Computed values

According to HSE, a defect pair of an O interstitial defect and an O interstitial defect in 4H-SiC [P63mc] (lowest formation energy configuration for each q) (remark: not checked against measurements) has a formation energy change ΔE_form at the VBM for defect charge -2 and a -1.5% hydrostatic change in cell volume of 380 meV, a formation energy change ΔE_form at the VBM for defect charge -2 and a +1.5% hydrostatic change in cell volume of -371 meV, a ΔE_form (-2% biaxial strain, (001) plane, q = -2, EF at VBM) of 944 meV, a ΔE_form (+2% biaxial strain, (001) plane, q = -2, EF at VBM) of -1259 meV, a formation enthalpy change of the defect in charge state -2 with uniaxial loading along [100] to -1% strain, preferred orientation, Fermi energy at the valence-band edge of -45 meV and a formation enthalpy change of the defect in charge state -2 with uniaxial loading along [100] to +1% strain, preferred orientation, Fermi energy at the valence-band edge of -348 meV.